DFT results

Q: What does rev-vdW-DF2 give for F-precovered Mo(321) (10.8 × 10¹⁴ F cm⁻²): H$_2$* → 2 H* (1.11 nm² of surface per periodic cell) (remark: this method missed its lab check on clean surfaces' barriers)?
A: The activation energy (E$_a$) relative to the adsorbed reactant state is 0.42 eV, the reverse E$_a$ relative to isolated adsorbed products is 0.88 eV and the E$_{TS}$ relative to the gas-phase reactant is 0.34 eV.

Task: estimate the rev-vdW-DF2 result for CH$_3$CHI(a) → CH$_2$CHI(a) + H(a) on the Ru(0001) facet (remark: this method missed its lab check; a reactant or product has no intact minimum; further bonds break past the saddle).
Answer: activation energy (E$_a$) relative to the adsorbed reactant state 0.02 eV

Task: estimate the r²SCAN+rVV10//rev-vdW-DF2 result for the reaction CH3N(CH2)NH2* → CH3N(CH)NH2* + H* on Rh(111) (remark: the same calculation in rev-vdW-DF2 missed its lab check; the slab's lower magnetic state isn't used).
Answer: activation energy (E$_a$) relative to the adsorbed reactant state 0.60 eV

Task: estimate the RPBE//rev-vdW-DF2 result for the surface reaction cyclo[CH(O)CHCHCHCH](a) → CHCHCHCHCHO(a) on the Ir(111) facet.
Answer: activation energy (E$_a$) relative to the adsorbed reactant state 0.78 eV

Q: What does optB88-vdW//rev-vdW-DF2 give for the elementary step NiI$_2$* → NiI* + I* at the Al/Ni-terminated (110) surface of NiAl (remark: the same calculation in rev-vdW-DF2 missed its lab check)?
A: The activation energy (E$_a$) relative to the adsorbed reactant state is 0.42 eV.